We ran DFT (LDA) on a substitutional As impurity at the Si site (As_Si) in SiGe (R-3m) (1 out of 14) and found that its substitution energy is 0.49 eV. When a 2D form of ZrPbPBr (Pmn21) (2-layer stack) is calculated with optB88-vdW, the cleavage energy is 0.39 J/m². When a (0001) film of Ni (about 10 Å thick, with Co for the outermost Ni) is calculated with DFT (LDA), the magnetic moment is 1.04 μB per atom. When BaCaHfZrO6 (I-4) is calculated with DFT (LDA), the calculated band gap is 3.78 eV.